DFT results

Calculations on ReC2 (space group P63/mmc) with LDA yield a computed band gap of 0.00 eV. Calculations on TiTaCu2 (space group P-6m2, hexagonal) with r2SCAN yield a computed band gap of 0.00 eV. Calculations on LiLuO2 (space group I41/amd, tetragonal) with HSE06@PBE yield a computed band gap of 6.28 eV. With r2SCAN, we obtain for C54 TiSi2 (space group Fddd) (+1.5% uniaxial strain along [010]) a computed band gap of 0.00 eV. In the lab, unstrained TiSi2 (face-centred orthorhombic, Fddd) shows a band gap of 0 eV (a metal, no gap). Calculations on α-LiAlO2 (space group R-3m, rhombohedral) (+1.6% biaxial strain in the (11-20) plane) with GW (G0W0@PBE) yield a computed band gap of 8.93 eV. With HSE06@PBE, we obtain for B3 AlP (+0.8% biaxial strain in the (110) plane) a computed band gap of 2.25 eV. In experiments on unstrained AlP (F-43m), the band gap is 2.52 eV. Calculations on PbTiO3 (space group P4mm, tetragonal) (+1% biaxial strain in the (001) plane) with r²SCAN0 yield a computed band gap of 3.90 eV. Calculations on CsCl-type CoAl (+1% uniaxial strain along [001]) with optB88-vdW yield a computed band gap of 0.00 eV. Measurements on unstrained CoAl (Pm-3m) find a band gap of 0 eV (metallic, no gap). Calculations on AlGaNAs (space group Pmm2, orthorhombic) with AM05 yield a computed band gap of 0.00 eV. With HSE06@PBE, we obtain for Ba2NCl (space group R-3m, rhombohedral) a computed band gap of 2.05 eV. Calculations on magnesite (MgCO3) (+1.6% biaxial strain in the (10-10) plane) with HSE06@PBE yield a computed band gap of 7.11 eV. Calculations on rock salt VC with LDA yield a computed band gap of 0.00 eV. As measured, it has a band gap of 0 eV (NaCl type, a metal, no gap).